## Cl at the Σ3 (111)[1-10] symmetric tilt grain boundary (coherent twin) in fcc Cu, substituting for Cu, 1.51 solute atoms per nm²
r2SCAN + Landauer transport results
remark: this method missed its lab check on pure metals' clean boundaries; the solute hardly binds there; the solute's site lies off the boundary plane; may not be converged
solute-induced increase in specific grain boundary resistance: 0.232 fΩ m²
resistance–area product (RA): 0.258 fΩ m²
R̄: 22.3 %
area-normalized Landauer conductance: 0.8666 ×10¹⁵ S/m²

## Ni at the Σ7 (21-30)[0001] symmetric tilt grain boundary in hcp Ru, substituting for Ru, 1.64 solute atoms per nm²
LAK + Landauer transport results
remark: the same calculation in r2SCAN missed its lab check on pure metals' clean boundaries; may not be converged
solute-induced increase in specific grain boundary resistance: -0.005 fΩ m²
resistance–area product (RA): 0.574 fΩ m²
R̄: 45.7 %
area-normalized Landauer conductance: 0.7969 ×10¹⁵ S/m²

## interstitial C at the asymmetric 61.9° grain boundary (1 -5 5)/(-7 -1 1) (Σ17) in bcc Mo, site ranked 1 of 64 from the most stable by a learned potential, 0.71 solute atoms per nm²
LAK + Landauer transport results
remark: the same calculation in r2SCAN missed its lab check on pure metals' clean boundaries
solute-induced increase in specific grain boundary resistance: 0.061 fΩ m²
resistance–area product (RA): 1.09 fΩ m²
1 − T̄ for electrons incident from the (1 -5 5) grain (T̄ = mean transmission probability): 54.5 %
1 − T̄ for electrons incident from the (-7 -1 1) grain (T̄ = mean transmission probability): 57.1 %
area-normalized Landauer conductance: 0.5141 ×10¹⁵ S/m²

## phosphorus incorporated on the ruthenium sublattice at the Σ5 (310) symmetric tilt grain boundary about [001] in CsCl-type RuAl, 1.18 solute atoms per nm²
LAK + Landauer transport results
remark: the same calculation in r2SCAN missed its lab check on pure metals' clean boundaries; may not be converged
solute-induced increase in specific grain boundary resistance: 0 fΩ m²
resistance–area product (RA): 2.57 fΩ m²
R̄: 77.0 %
area-normalized Landauer conductance: 0.2991 ×10¹⁵ S/m²

## CsCl-type NiAl Σ3 (112)[1-10] symmetric tilt boundary with Mo replacing Al, 4.98 solute atoms per nm²
PBEsol + Landauer transport results
remark: the same calculation in r2SCAN missed its lab check on pure metals' clean boundaries; may not be converged
solute-induced increase in specific grain boundary resistance: 1.05 fΩ m²
resistance–area product (RA): 1.33 fΩ m²
R̄: 58.3 %
area-normalized Landauer conductance: 0.4375 ×10¹⁵ S/m²

## Cu at the Σ7 (321)[-111] symmetric tilt grain boundary in fcc Rh, substituting for Rh, 3.7 solute atoms per nm²
LAK + Landauer transport results
remark: the same calculation in r2SCAN missed its lab check on pure metals' clean boundaries; may not be converged
solute-induced increase in specific grain boundary resistance: -0.053 fΩ m²
resistance–area product (RA): 0.441 fΩ m²
R̄: 50.6 %
area-normalized Landauer conductance: 1.148 ×10¹⁵ S/m²